- K$_3$Cr$_4$F$_{12}$ [P2/c]: r²SCAN+U+rVV10 volumetric mass density 3.41 g cm⁻³, energy above the convex hull of competing phases 29 meV atom⁻¹
- Ti$_5$W$_2$Os$_5$Si$_6$ [P1]: GGA-PBE volumetric mass density 10.99 g cm⁻³, energy above the convex hull of competing phases 29 meV atom⁻¹, cohesive energy 6.90 eV atom⁻¹, N(E$_F$) 0.38 per eV per atom
- Y$_6$Co$_2$In [Immm]: r²SCAN volumetric mass density 5.47 g cm⁻³, energy above the convex hull of competing phases 11 meV atom⁻¹, cohesive energy 4.29 eV atom⁻¹, N(E$_F$) 0.67 per eV per atom
- MgIrBi [F-43m]: r²SCAN volumetric mass density 10.81 g cm⁻³, energy above the convex hull of competing phases 79 meV atom⁻¹, cohesive energy 3.90 eV atom⁻¹, N(E$_F$) 0.65 per eV per atom
- Li$_2$RhF$_7$ [P4$_2$/m]: r²SCAN volumetric mass density 2.65 g cm⁻³, cohesive energy 3.67 eV atom⁻¹
- chalcopyrite silver aluminum selenide [I-42d]: r²SCAN+rVV10 volumetric mass density 5.01 g cm⁻³, energy above the convex hull of competing phases -44 meV atom⁻¹, cohesive energy 3.79 eV atom⁻¹; vs experiment: density = 5.07 g/cm³ (chalcopyrite, X-ray)
- Mn$_2$Co$_4$GaSn [P4/mmm]: r²SCAN volumetric mass density 8.99 g cm⁻³, energy above the convex hull of competing phases 13 meV atom⁻¹, cohesive energy 4.10 eV atom⁻¹, N(E$_F$) 0.56 per eV per atom
- W$_5$Ge$_3$ [I4/mcm]: GGA-PBE volumetric mass density 15.29 g cm⁻³, energy above the convex hull of competing phases 200 meV atom⁻¹, cohesive energy 6.45 eV atom⁻¹, N(E$_F$) 0.58 per eV per atom
- CaNi2Rh3 [P6/mmm]: GGA-PBE volumetric mass density 8.11 g cm⁻³, cohesive energy 4.90 eV atom⁻¹, N(E$_F$) 1.17 per eV per atom
- VSO$_3$ [Pnma]: GGA-PBE volumetric mass density 3.85 g cm⁻³, energy above the convex hull of competing phases 458 meV atom⁻¹, cohesive energy 4.88 eV atom⁻¹
- CsV$_2$O$_5$ [P2$_1$/m]: r²SCAN volumetric mass density 3.72 g cm⁻³, energy above the convex hull of competing phases 27 meV atom⁻¹, cohesive energy 5.61 eV atom⁻¹; vs experiment: CsV2O5 (monoclinic, P21/c): density = 3.87 g/cm³
- LiCeCo [Pnma]: r²SCAN volumetric mass density 6.25 g cm⁻³, cohesive energy 3.41 eV atom⁻¹, N(E$_F$) 0.41 per eV per atom
- TaI$_4$Br [C2/c]: r²SCAN+D4 volumetric mass density 5.13 g cm⁻³, energy above the convex hull of competing phases 33 meV atom⁻¹
- Mn$_2$GaN$_4$ [Fd-3m]: r²SCAN volumetric mass density 5.71 g cm⁻³, energy above the convex hull of competing phases 154 meV atom⁻¹, cohesive energy 4.44 eV atom⁻¹, N(E$_F$) 0.06 per eV per atom
- CaFe$_2$Si$_2$ [I4/mmm]: r²SCAN volumetric mass density 4.42 g cm⁻³, cohesive energy 4.50 eV atom⁻¹, N(E$_F$) 0.395 per eV per atom
- CsCuWSe$_4$ [I-4]: GGA-PBE volumetric mass density 5.18 g cm⁻³, energy above the convex hull of competing phases -15 meV atom⁻¹, cohesive energy 3.94 eV atom⁻¹
- CaH(BH$_4$) [P3m1]: r²SCAN volumetric mass density 1.51 g cm⁻³, energy above the convex hull of competing phases 44 meV atom⁻¹, cohesive energy 3.27 eV atom⁻¹
- NaLaO$_2$ (sodium lanthanum oxide) [C2/c]: r²SCAN volumetric mass density 4.91 g cm⁻³, energy above the convex hull of competing phases 26 meV atom⁻¹, cohesive energy 5.54 eV atom⁻¹
- Bi$_2$O$_2$(SeO$_3$) [Cc]: r²SCAN volumetric mass density 8.19 g cm⁻³, cohesive energy 3.80 eV atom⁻¹
- ZnMoTeO$_6$ [P2$_1$2$_1$2]: r²SCAN volumetric mass density 5.37 g cm⁻³, energy above the convex hull of competing phases 4 meV atom⁻¹, cohesive energy 4.59 eV atom⁻¹; vs experiment: density = 5.3 g/cm³ (orthorhombic, directly measured, not from cell)
- Eu$_2$NiCuAs$_2$ [Imm2]: r²SCAN volumetric mass density 7.82 g cm⁻³, energy above the convex hull of competing phases 22 meV atom⁻¹, cohesive energy 4.06 eV atom⁻¹, N(E$_F$) 0.88 per eV per atom
- V$_5$Ge$_2$Si [I4/mcm]: r²SCAN volumetric mass density 6.62 g cm⁻³, energy above the convex hull of competing phases -20 meV atom⁻¹, cohesive energy 4.98 eV atom⁻¹, N(E$_F$) 0.46 per eV per atom
- Mg$_2$CdP$_2$ [P3m1]: r²SCAN+rVV10 volumetric mass density 3.74 g cm⁻³, energy above the convex hull of competing phases 30 meV atom⁻¹, cohesive energy 2.96 eV atom⁻¹
- Ag$_2$CrF$_6$ [P1]: r²SCAN+U volumetric mass density 4.94 g cm⁻³, energy above the convex hull of competing phases 37 meV atom⁻¹